Computed values

Compound  Case  Theory  Remark  Result
near-interface Si dangling bond with three C back-bonds at SiO2 on both polar faces of 4H-SiC, in model 3  0.6 Å into the 4H-SiC from interface 1, the Si face, (0001), of 4H-SiC against SiO2, total charge +1, reaction: Si-H + H on an anion → bare Si + H2  HSE06  one path at one site in one model; the reactants have a lower arrangement; this method missed its lab check  barrier for the forward reaction 0.80 eV; reaction energy, ΔE 0.34 eV
a Si dangling bond (backed by three O) near the interface of SiO2 on Si(001) (model 2)  2.6 Å into the amorphous SiO2 from interface 1, total charge 0, reaction: Si-H → bare Si + H on a nearby anion  HSE06  one path at one site in one model; this method missed its lab check  barrier for the forward reaction 3.62 eV
oxygen vacancy (V_O) close to the interface between amorphous SiO2 and amorphous InGaZnO4  1.3 Å into the amorphous InGaZnO4 from interface 1, total charge +1, reaction: H in the O vacancy → the vacancy + H on a nearby anion  HISS  one path at one site in one model; not checked against measurements  barrier for the forward reaction 1.81 eV